First-principles data

Ga₂AlPAs₂ in Cm, monoclinic by HSE => calculated E_g 2.1 eV
RbLuTe₂ in R3̄m, rhombohedral, in the CsLuTe₂ lattice by LMBJ => calculated E_g 2.2 eV
indium phosphide in Fm3̄m, cubic, in the ScP lattice by HSE => calculated E_g 0.0 eV; vs experiment: unstrained InP (zinc blende, F-43m): band gap 1.34 eV (300 K)
Pb3SnS2Se2 in Cmmm by HISS+SOC (remark: doubtful: the gap is so narrow that the bands may be crossed or inverted) => calculated E_g 0.1 eV
Sr₂AuSb in Amm2, orthorhombic by HSE (remark: doubtful) => calculated E_g 0.2 eV
Pb₂SnSTe₂ in P3m1, trigonal, +0.8% (0001) biaxial strain by HSE => calculated E_g 0.8 eV
Ag₃NbSe₂Te₂ in Cmm2, orthorhombic by r²SCAN => calculated E_g 1.2 eV
delta-gallium(III) oxide, pressurized to 4.5 GPa by HSE => calculated E_g 4.5 eV; vs experiment: Ga2O3 (β, monoclinic) at ambient pressure: band gap 4.6 eV (direct, approximate)